Calculated properties

compound & symmetry & case & method & remark & vertical photoionization energy (electron release from charge -1) [eV] \\
\hline
monoclinic hafnium oxide & P2$_{1}$/c, #14 & Va$_\text{O}$–Ba$_\text{Hf}$ complex, oxygen site having 3 hafnium neighbours, mean distance 2.08 Å, excess of spin-up over spin-down worth 0 μB at charge 0 and 1 μB at charge -1 & DD-r2SCAN & such values missed their lab check & 2.81 \\